Calculated properties

According to HSE06 ΔSCF, a Zn atom (bonded to 4 O at 1.91 to 2.00 Å; 2.4 Å from the defect's centre; 6.6 Å into the amorphous In3GaZn2O8 from the interface) at interstitial H (charge +1; 6.8 Å into the amorphous In3GaZn2O8 from the interface) in a stack of amorphous Al2O3 on amorphous In3GaZn2O8 (remark: atoms' shifts narrowly missed their lab check; one small model of the interface) has a defect-induced shift in the Zn 2p binding energy of the same atom of 0.83 eV.

At the LAK ΔSCF on r2SCAN geometries level, a Zn atom (neighbours O at 1.90, 1.94 and 2.06 Å; H at 1.60 Å; nearest metal Ga at 2.93 Å; 1.6 Å from the defect) at interstitial H (charge -1; as H on metal; nearest metals Zn at 1.6 Å, Ga at 1.8 Å, In at 2.8 Å, In at 3.1 Å and In at 3.3 Å) in amorphous mixed oxide of indium, gallium and zinc in the atomic proportions 2:1:2 (remark: not checked against measurements; a learned potential made the glass; usually not the lowest form at this charge; without the cell's charged background, about 0.2 eV higher per unit of positive charge) shows a Zn 2p XPS binding energy shift vs. the mean over Zn atoms in the defect-free film of -0.22 eV.

According to HSE06 ΔSCF on r2SCAN geometries, a Zn atom (with a share of the trapped electrons; neighbours O at 1.89, 1.95 and 2.09 Å; nearest metal In at 2.61 Å; 3.49 Å from the defect) at interstitial H (charge -1; as a hydroxyl; nearest metals Ga at 2.3 Å, Ga at 2.5 Å, Ga at 2.5 Å, Ga at 2.9 Å and In at 3.3 Å) in amorphous In-Ga-Zn oxide (In:Ga:Zn = 1:4:1) (remark: not checked against measurements; a learned potential made the glass; metals trap two of the electrons, and in HSE06 such forms are almost never as stable as charge +1; includes a lasting rearrangement of the glass; without the cell's charged background, about 0.2 eV higher per unit of positive charge) has a Zn 2p XPS binding energy shift vs. the mean over Zn atoms in the defect-free film of -0.45 eV.

At the r2SCAN ΔSCF level, a Zn atom (neighbours O at 1.94, 1.95 and 1.99 Å; H at 1.63 Å; nearest metal Zn at 3.00 Å; 1.64 Å from the defect) at an O vacancy holding two H (charge 0; as two H on metals; the missing O was bonded to 4 Zn; nearest metals Zn at 1.9 Å, Zn at 1.9 Å, Zn at 2.3 Å, Zn at 2.4 Å and Zn at 3.1 Å) in amorphous In-Zn mixed oxide with a molar In-to-Zn ratio of 1:5 (remark: not checked against measurements; a learned potential made the glass) shows a Zn 2p XPS binding energy shift vs. the mean over Zn atoms in the defect-free film of -0.22 eV.

According to r2SCAN ΔSCF, a Zn atom (neighbours O at 1.94, 2.03 and 2.04 Å; H at 1.69 Å; nearest metal Zn at 2.67 Å; 1.69 Å from the defect) at an O vacancy holding one H (charge +1; as H on metal; the missing O was bonded to 1 In and 3 Zn; nearest metals Zn at 1.8 Å, Zn at 1.8 Å, Zn at 2.0 Å, In at 2.4 Å and Ga at 3.6 Å) in amorphous mixed oxide of indium, gallium and zinc in the atomic proportions 1:1:4 (remark: not checked against measurements; a learned potential made the glass; without the cell's charged background, about 0.2 eV higher per unit of positive charge) has a Zn 2p XPS binding energy shift vs. the mean over Zn atoms in the defect-free film of 0.97 eV.

At the HSE06 ΔSCF on r2SCAN geometries level, a Zn atom (neighbours O at 1.93, 1.94 and 2.01 Å; H at 1.68 Å; nearest metal Zn at 3.03 Å; 1.68 Å from the defect) at an O vacancy holding one H (charge +1; as H on metal; the missing O was bonded to 2 In and 2 Zn; nearest metals Zn at 1.9 Å, Zn at 1.9 Å, In at 2.1 Å, In at 2.5 Å and Zn at 3.7 Å) in amorphous mixed oxide of indium, gallium and zinc in the atomic proportions 3:1:1 (remark: not checked against measurements; a learned potential made the glass; without the cell's charged background, about 0.2 eV higher per unit of positive charge) shows a Zn 2p XPS binding energy shift vs. the mean over Zn atoms in the defect-free film of 0.17 eV.

At the LAK ΔSCF on r2SCAN geometries level, a Zn atom (neighbours O at 2.03, 2.03, 2.05, 2.06 and 2.11 Å; nearest metal Ga at 2.77 Å; 2.63 Å from the defect) at interstitial H (charge +1; as a hydroxyl; nearest metals Ga at 2.4 Å, Zn at 2.5 Å, Zn at 2.6 Å, Ga at 2.7 Å and Ga at 3.0 Å) in amorphous Ga-Zn mixed oxide with a molar Ga-to-Zn ratio of 2:1 (remark: not checked against measurements; a learned potential made the glass; includes a lasting rearrangement of the glass; without the cell's charged background, about 0.2 eV higher per unit of positive charge) shows a Zn 2p XPS binding energy shift vs. the mean over Zn atoms in the defect-free film of -0.31 eV.

At the r2SCAN ΔSCF level, a Zn atom (with a share of the trapped electrons; neighbours O at 2.02, 2.06 and 2.10 Å; nearest metal Ga at 2.71 Å; 1.48 Å from the defect) at an O vacancy (charge 0; the missing O was bonded to 2 In, 1 Ga and 1 Zn; nearest metals Zn at 1.5 Å, Ga at 1.7 Å, In at 2.2 Å, In at 2.7 Å and In at 3.2 Å) in amorphous mixed oxide of indium, gallium and zinc in the atomic proportions 3:2:1 (remark: not checked against measurements; a learned potential made the glass) shows a Zn 2p XPS binding energy shift vs. the mean over Zn atoms in the defect-free film of 0.39 eV.

At the LAK ΔSCF on r2SCAN geometries level, a Zn atom (neighbours O at 1.91, 1.98 and 2.00 Å; H at 1.67 Å; nearest metal Zn at 2.86 Å; 1.67 Å from the defect) at an O vacancy holding one H (charge -1; as H on metal; the missing O was bonded to 1 In and 2 Zn; nearest metals Zn at 1.8 Å, In at 1.9 Å, Zn at 1.9 Å, In at 3.1 Å and Ga at 3.5 Å) in amorphous mixed oxide of indium, gallium and zinc in the atomic proportions 3:1:2 (remark: not checked against measurements; a learned potential made the glass; it may ionize in a larger cell; metals trap two of the electrons, and in HSE06 such forms are almost never as stable as charge +1; without the cell's charged background, about 0.2 eV higher per unit of positive charge) shows a Zn 2p XPS binding energy shift vs. the mean over Zn atoms in the defect-free film of -0.03 eV.

At the r2SCAN ΔSCF on HSE06 geometries level, a Zn atom (bonded to 4 O at 1.92 to 2.07 Å; 3.6 Å from the defect's centre; 1.2 Å into the amorphous HfO2 from the interface) at an O vacancy (charge +2; 2.4 Å into the amorphous InGaZnO4 from the interface) in a stack of all-amorphous HfO₂-on-InGaZnO₄ stack (remark: atoms' shifts narrowly missed their lab check; one small model of the interface; includes a wider rearrangement of the stack; atoms move off their sites; the band offset between the layers probably has the wrong sign) shows a core-level shift (CLS) of Zn 2p from its mean binding energy inside the pristine (defect-free) amorphous InGaZnO₄ of -0.01 eV.

According to HSE06 ΔSCF on r2SCAN geometries, a Zn atom (neighbours O at 1.94, 1.97 and 2.20 Å; H at 1.61 Å; nearest metal Zn at 2.76 Å; 1.61 Å from the defect) at interstitial H (charge -1; as H on metal; nearest metals Zn at 1.6 Å, In at 1.9 Å, Zn at 2.7 Å, Zn at 3.0 Å and Zn at 3.1 Å) in amorphous In-Zn mixed oxide with a molar In-to-Zn ratio of 1:3 (remark: not checked against measurements; a learned potential made the glass; usually not the lowest form at this charge; without the cell's charged background, about 0.2 eV higher per unit of positive charge) has a Zn 2p XPS binding energy shift vs. the mean over Zn atoms in the defect-free film of 0.32 eV.

At the LAK ΔSCF on r2SCAN geometries level, a Zn atom (with a share of the trapped electrons; neighbours O at 1.93, 2.02 and 2.12 Å; nearest metal Zn at 2.51 Å; 2.54 Å from the defect) at interstitial H (charge -1; as a hydroxyl; nearest metals Zn at 2.5 Å, Ga at 2.5 Å, Zn at 2.5 Å, Ga at 2.7 Å and Zn at 3.0 Å) in amorphous mixed oxide of indium, gallium and zinc in the atomic proportions 1:3:6 (remark: not checked against measurements; a learned potential made the glass; metals trap two of the electrons, and in HSE06 such forms are almost never as stable as charge +1; includes a lasting rearrangement of the glass; without the cell's charged background, about 0.2 eV higher per unit of positive charge) shows a Zn 2p XPS binding energy shift vs. the mean over Zn atoms in the defect-free film of -0.04 eV.

According to LAK ΔSCF on r2SCAN geometries, a Zn atom (with a share of the trapped electrons; neighbours O at 2.00, 2.11 and 2.12 Å; nearest metal Zn at 2.53 Å; 1.54 Å from the defect) at an O vacancy with one H 3.5 Å away (charge -1; as H on metal; the missing O was bonded to 3 In and 1 Zn; the metals nearest to the vacant site are Zn at 1.5 Å, Zn at 1.7 Å, Zn at 1.8 Å, Zn at 2.4 Å and Zn at 3.2 Å) in amorphous InGaZnO4 (remark: not checked against measurements; a learned potential made the glass; metals trap two of the electrons, and in HSE06 such forms are almost never as stable as charge +1; includes a lasting rearrangement of the glass; without the cell's charged background, about 0.2 eV higher per unit of positive charge) has a Zn 2p XPS binding energy shift vs. the mean over Zn atoms in the defect-free film of 0.27 eV.

At the LAK ΔSCF on r2SCAN geometries level, a Zn atom (neighbours O at 1.91, 1.99, 2.00 and 2.10 Å; nearest metal Zn at 2.84 Å) in amorphous In-Zn mixed oxide with a molar In-to-Zn ratio of 1:2 (quenched sample no. 4, free of defects) (remark: not checked against measurements; a learned potential made the glass) shows a Zn 2p XPS binding energy shift vs. the mean over Zn atoms in the defect-free film of 0.10 eV.

According to HSE06 ΔSCF, a Zn atom (bonded to 4 O at 1.83 to 2.08 Å; 4.0 Å from the defect's centre; 2.4 Å into the amorphous InGaZnO4 from the interface) at C on O's site with added H (charge +7; 4.6 Å into the amorphous InGaZnO4 from the interface) in a stack of amorphous Al2O3 on amorphous InGaZnO4 (remark: atoms' shifts narrowly missed their lab check; one small model of the interface; includes a wider rearrangement of the stack; an unsure alignment; atoms move off their sites) has a defect-induced shift in the Zn 2p binding energy of the same atom of 1.18 eV.

According to PBEsol ΔSCF on HSE06 geometries, a Zn atom (bonded to 4 O at 1.90 to 2.12 Å; 2.1 Å from the defect's centre; 5.5 Å into the amorphous In3GaZn2O8 from the interface) at an O vacancy (charge +2; 4.0 Å into the amorphous In3GaZn2O8 from the interface) in a stack of all-amorphous HfO₂-on-In₃GaZn₂O₈ stack (remark: atoms' shifts narrowly missed their lab check; one small model of the interface; atoms move off their sites; the defect has rebonded away from its first site) has a defect-induced shift in the Zn 2p binding energy of the same atom of 0.73 eV, an initial-state Zn 2p binding energy shift relative to the same atom in the defect-free structure of 0.82 eV and a Zn 2p chemical shift due to final-state effects, relative to the same atom in the defect-free system of -0.09 eV.